Calculated properties

crystal	space group	theory	bulk modulus [GPa]	observed
Sr4Ag2N	I4/mmm	PET-OMat-S (machine-learned potential)	29	-
ordered RbBr0.75I0.25	Cmmm	DFT-PBEsol	13	-
AlCu3Y2	Cm	MACE-MPA-0 (machine-learned potential)	73	-
strontium disilicide	Pnma	DFT-PBEsol	39	SrSi2 (SrSi2 type, P4332): bulk modulus 50.3 GPa
Ni2PdWGe2	P4mm	hybrid DFT (HSE06)	205	-
KLaO2	P63/mmc	SevenNet-0 (machine-learned potential)	66	-
PdRh2Ti	P4/mmm	PET-OMAD-S (machine-learned potential)	228	-
Ba2TeCl2	P-3m1	DFT-PBEsol	33	-
In3B2P2As3	R3m	DFT-PBEsol	73	-
Cu3MoTi4	P4/mmm	DFT (r2SCAN)	143	-
SnZn6O8	Fm-3m	SevenNet-l3i5 (machine-learned potential)	139	-
ordered HfTiGe0.5Si0.5	P4mm	hybrid DFT (HSE06)	145	-
CuPb2P3	Imm2	DFT-PBEsol	64	-
ZnHgYLa	F-43m	PBEsol+SOC	63	-
ordered InP0.75Sb0.25	Pmm2	hybrid DFT (HSE06)	61	-
NbSi4GeC4	Cm	PET-OMat-S (machine-learned potential)	159	-